Simulation summary

r2SCAN gives La3MgCo [C2/m] a Bader volume averaged over La sites of 31.1 Å³, a Bader volume averaged over Mg sites of 34.8 Å³ and a Bader volume averaged over Co sites of 24.1 Å³.

r2SCAN gives CaPtInGa [Cmc21] a bare conduction-electron plasma energy E_p of 5.04 eV, a smallest principal Drude plasma energy ħω_p of 4.11 eV, a ħω of the lowest plasmon of 12.68 eV, a localised surface plasmon Q factor (−ε_1/ε_2) for 633 nm light of 0.19, a fraction of incident sunlight absorbed by an opaque specimen of 40 % and a T_vis of a 10 nm film of 31 %.

r2SCAN gives SrHfO3 [Imma] an energy above the hull (EAH) of 0.0 meV per atom, an atomisation energy per atom of 6.98 eV atom⁻¹, a theoretical density of 7.63 g cm⁻³ and a spin-orbit-corrected formation energy per atom of -3.646 eV atom⁻¹. In experiments on SrHfO3 (monoclinic), the formation enthalpy is -1827 kJ/mol. In experiments on SrHfO3 (orthorhombic perovskite, Pnma), the density is 7.6 g/cm³.

r2SCAN gives Mn2FeAlC (manganese iron aluminum carbide) [P4/mmm, #123] a formation energy of -0.14 eV atom⁻¹.

r2SCAN gives GaAgGeS4 [I-4, #82] a number of electrons in occupied 4d states per Ag atom of 9.8, a silver 4d band centre (filled states only, valence band top at zero) of -2.61 eV, a number of electrons in occupied 4s states per Ga atom of 1.0, a gallium 4s band centre (filled states only, valence band top at zero) of -7.84 eV, a number of electrons in occupied 4p states per Ga atom of 1.7 and a number of electrons in occupied 4s states per Ge atom of 1.2.

r2SCAN+U gives Cs2K4Fe2O5 (cesium potassium iron oxide) [C2/m, #12] an electron effective mass m_e* along the b direction of 0.48 m_0, an electron effective mass along a direction 4° from [101] of 0.52 m_0 and an electron effective mass along a direction 5° from [10−1] of 0.74 m_0.

r2SCAN predicts that Li6NaRbSi2O8 [C2/m, #12] has a stiffness coefficient c46 of 1.7 GPa.

r2SCAN gives BaSr2Cu2 intermetallic [P4/mbm, #127] an Im ε_inter at ħω = 0.5 eV of 68, an Im ε_inter at ħω = 0.75 eV of 37, an Im ε_inter at ħω = 1 eV of 30, an Im ε_inter at ħω = 1.25 eV of 21, an Im ε_inter at ħω = 1.5 eV of 16 and an Im ε_inter at ħω = 2 eV of 13.

r2SCAN gives Ba2In3Al4Sn intermetallic [P-4m2, #115] a reflectivity (450 nm) of 63 %, a reflectivity (550 nm) of 61 %, a reflectivity (633 nm) of 60 % and a reflectivity (650 nm) of 60 %.

r2SCAN predicts that MgFeGe4 [I4/mcm] has an average QTAIM charge of Mg of 1.61 e, an average QTAIM charge of Fe of -0.25 e and an average QTAIM charge of Ge of -0.34 e.

r2SCAN gives VRu4Ga3 intermetallic [I4/mmm, #139] a magnetic moment per atom of 0.00 Bohr magnetons per atom.

r2SCAN+rVV10 gives C12H11N3 [P2_1, #4] a cell volume per atom of 9.3 Å³ per atom.

r2SCAN+rVV10 predicts that Tl3HoSb2Se6 [C2/m] has an electron effective mass along a direction 7° from [10−1] of 0.13 m_0, an electron effective mass m_e* along the b direction of 0.33 m_0 and an electron effective mass along a direction 13° from [101] of 0.38 m_0.

r2SCAN predicts that CuGaSeS [I212121] has a number of electrons in occupied 3d states per Cu atom of 9.8, a copper 3d band centre (filled states only, valence band top at zero) of -1.84 eV, a number of electrons in occupied 4s states per Ga atom of 1.0, a gallium 4s band centre (filled states only, valence band top at zero) of -8.23 eV, a number of electrons in occupied 4p states per Ga atom of 1.7 and a number of electrons in occupied 4p states per Se atom of 4.6.

r2SCAN predicts that Y3Fe2Ga9 intermetallic [Immm, #71] has a cell volume per atom of 17.6 Å³ per atom.

r2SCAN+U+rVV10 shifted to the HSE06 gap predicts that N3H11VCl5 [Pnma, #62] has a direct absorption edge (α = 1 μm⁻¹) of 4.01 eV, a theoretical E_onset − E_g of 1.03 eV, a direct absorption edge (α = 10 μm⁻¹) of 5.56 eV, a direct-transition absorption coefficient α(589 nm) of 0.00 per μm and an ideal PCE at 0.5 μm absorber thickness (direct transitions only) of 0.0 %.